rev-vdW-DF2 gives tetragonal SrPd<sub>2</sub>InSi (P4/nmm, no. 129) a calculated bandgap of 0.00 eV.

DFT-r2SCAN predicts that manganese substituting for iridium in D019 MoIr<sub>3</sub> (1 out of 18) has a substitution energy E<sub>sub</sub> of 0.46 eV.

DFT (LDA) gives tetragonal TiCuGeSi(101) surface (P4/nmm, no. 129) (10.0 Å slab) (remark: doubtful: it includes the strain energy of another functional's geometry) a surface energy γ of 2.17 J/m^2.

DFT-PBEsol predicts that tetragonal Zr<sub>4</sub>NbC<sub>5</sub> (I4/mmm, no. 139) has a heat of formation of -0.88 eV atom⁻¹.

DFT-PBEsol gives monoclinic Ga<sub>2</sub>BP<sub>3</sub>(010) surface (Cm, no. 8) (16.3 Å slab) (remark: doubtful: the gap is so narrow that the bands may be crossed or inverted) a calculated lowest direct bandgap of 0.710 eV.

DFT-HSE06 gives aluminum substituting for niobium in trigonal diniobium carbide (P-3m1, no. 164) (1 out of 18) a near-Fermi-level density of states (DOS, window half-width ≈ 0.4 eV) of 0.289 states/eV per atom.

r2SCAN+D3(BJ) gives YbOBr (P4/nmm) (remark: doubtful) a c-axis length of 8.399 angstrom. In the lab, it shows c = 8.362 Å (PbFCl type).

rMS-RPBEl predicts that a neutral Ag vacancy (14-fold site) in Mg4Au2Ag3 (P-3m1) (36-atom cell, from the pure elements) (remark: doubtful: it includes the strain energy of another functional's geometry) has a formation enthalpy of 0.60 eV.

DFT-HSE06 gives a neutral Mg vacancy (site 2 of 7) in Mg14NiSn (Amm2) (32-atom cell) a near-Fermi-level density of states (DOS, window half-width ≈ 0.4 eV) of 0.332 states/eV per atom.

DFT-HSE06 gives orthorhombic MgSc<sub>2</sub>In(110) surface (Pmmm, no. 47) (10.3 Å slab) a calculated bandgap of 0.00 eV.

DFT-HSE06 gives monoclinic BaZrGeO<sub>5</sub> (C2/c, no. 15) a calculated largest gap near E<sub>F</sub> of 5.343 eV and a calculated highest occupied to lowest unoccupied eigenvalue gap of 5.343 eV.

DFT-PBEsol predicts that a neutral missing barium atom (site 2 of 2) in trigonal Ba<sub>3</sub>Hf<sub>2</sub>MnO<sub>9</sub> (P-3m1, no. 164) (30-atom host supercell, chemical potentials taken from the elemental phases) has a formation enthalpy of 8.48 eV.

DFT-r2SCAN predicts that Mg2CdSe3 (C2/m) has a calculated bandgap of 1.04 eV.

DFT-r2SCAN predicts that monoclinic Pd<sub>8</sub>Si<sub>2</sub>S(110) surface (C2/m, no. 12) (7.6 Å slab) (remark: doubtful: the cells may differ in a second way, such as a distortion that only some of them made, so their differences needn't come from the stated change) has a near-Fermi-level density of states (DOS, window half-width ≈ 0.2 eV) of 0.445 states/eV per atom.

optB88-vdW predicts that a neutral silicon-on-germanium antisite (site 3 of 4) in monoclinic Ge<sub>4</sub>Si (C2/m, no. 12) (supercell of 30 atoms, under silicon-rich conditions) has a formation enthalpy of 0.11 eV.

DFT-HSE06 gives a neutral missing gold atom in orthorhombic NbRuAu (Cmcm, no. 63) (36-atom host supercell, chemical potentials taken from the elemental phases) (remark: doubtful: it includes the strain energy of another functional's geometry) a formation enthalpy of 0.99 eV.

DFT (LDA) predicts that monoclinic CsRbBi<sub>2</sub>S<sub>4</sub> (C2, no. 5) (remark: doubtful) has a m<sub>h</sub>* (harmonic average over directions) of 4.044 mₑ.

DFT-HSE06 gives a neutral missing nitrogen atom (next to 1 Hf and 5 Ti) in triclinic HfTi<sub>5</sub>N<sub>4</sub> (P-1, no. 2) (30-atom host supercell, chemical potentials taken from the elemental phases) (remark: doubtful: it includes the strain energy of another functional's geometry) a formation enthalpy of 4.10 eV.

r2SCAN+D3(BJ)-ATM gives tetragonal Ta<sub>4</sub>Ru(110) surface (I4/m, no. 87) (10.2 Å slab) a near-Fermi-level density of states (DOS, window half-width ≈ 0.2 eV) of 0.986 states/eV per atom.

HSEsol+SOC predicts that monoclinic Pb<sub>3</sub>Zn<sub>2</sub>S<sub>5</sub>(010) surface (C2/m, no. 12) (4.1 Å slab) has a calculated bandgap of 2.30 eV.

DFT (LDA) gives a neutral hydrogen interstitial defect in trigonal TlGeSbBr<sub>6</sub> (P312, no. 149) (27 atoms/cell) a net spin magnetic moment per cell of 1 Bohr magnetons and a largest atomic spin magnetic moment of 0.336 Bohr magnetons.

PET-OMat-S (machine-learned potential) predicts that gold substituting for silver in hexagonal SrAg<sub>2</sub>Al<sub>3</sub> (P6/mmm, no. 191) (1 out of 12) has a substitution energy E<sub>sub</sub> of -0.86 eV.

r2SCAN+SOC predicts that a neutral Ca interstitial in Ca3MgIn12 (P4/mmm) (32-atom cell, from the pure elements) has a formation enthalpy of 0.19 eV.

rVV10 predicts that a free-standing 2D crystal of CaMnCl4 (P2/m) (2 ML) has a cleaving energy of 0.23 J/m^2.

PET-OMAD-S (machine-learned potential) predicts that hexagonal Pd<sub>2</sub>Ag<sub>7</sub> (P-62m, no. 189) has a c<sub>44</sub> of 17.44 GPa, an isotropic Poisson ratio (VRH) of 0.383, a longitudinal sound velocity v<sub>l</sub> (polycrystalline) of 3.918 km s⁻¹, a polycrystalline transverse sound velocity of 1.706 km s⁻¹ and a Debye temperature from elastic constants of 226.3 K.

r2SCAN+D3(BJ) predicts that tetragonal IrIn<sub>2</sub>O<sub>6</sub> (P4<sub>2</sub>/mnm, no. 136) has a magnetic moment of 0.12 μ_B/atom.

DFT-PBEsol predicts that PtNi3Al6 (P3m1) has a heat of formation of -0.71 eV atom⁻¹.

DFT-r2SCAN gives Sn2Ge3STe4 (Cm) a volume of 29.9 A^3/atom.

DFT-PBEsol gives a neutral missing silicon atom (site 3 of 5) in orthorhombic SnSi<sub>7</sub>Ge<sub>8</sub> (Pmm2, no. 25) (32 atoms/cell) a calculated highest occupied to lowest unoccupied eigenvalue gap of 0.000 eV.

DFT-r2SCAN gives tetragonal WCo<sub>2</sub>Ni (I-4m2, no. 119) a unit-cell edge length a of 3.588 angstrom and a c-axis length of 7.253 angstrom.

rVV10 predicts that bromine substituting for sulfur (6-fold site) in rhombohedral PbSnS<sub>2</sub> (R3m, no. 160) (1 out of 14) has a substitution energy E<sub>sub</sub> of 0.26 eV.

SevenNet-0 (machine-learned potential) gives tetragonal V<sub>5</sub>MnRu<sub>4</sub> (P4/mmm, no. 123) a volume of 13.3 A^3/atom.